Calculated properties

Q: What does r2SCAN give for rhombohedral scandium ruthenium silicide (Sc3Ru5Si) [R-3m]?
A: The mass per unit volume is 7.76 g/cm³, the crystal binding energy relative to isolated atoms is 5.90 eV atom⁻¹ and the N(EF) is 0.688 per eV per atom.